{"compound": "vacant O site near the interface of orthorhombic-phase Hf0.5Zr0.5O2(100) on amorphous Al2O3", "system": "1.0 Å deep in the a-Al2O3 layer measured from interface 2, bonded to 2 Al and 1 Zr", "method": "TASK", "remark": "one site in one model; the same calculation in HSE06 missed its lab check", "thermodynamic transition level (+1/0) with respect to the valence band maximum of orthorhombic Hf0.5Zr0.5O2 [eV]": 3.37}